r2SCAN meta-GGA predicts that an O atom (bonded to 1 In, 1 Ga and 2 Zn; 3.79 Å from the defect) at an O vacancy (charge +2; the missing O was bonded to 1 Ga and 2 Zn; nearest metals Zn at 2.3 Å, Ga at 2.3 Å, Ga at 3.0 Å, Zn at 3.2 Å and Ga at 3.8 Å) in low-density amorphous InGaZnO4 (5.53 g/cm³) (remark: such values missed their lab check; a learned potential made the glass; includes a lasting rearrangement of the glass) has a ¹⁷O quadrupolar coupling constant C_Q of 2.22 MHz and a η (EFG) of 0.50.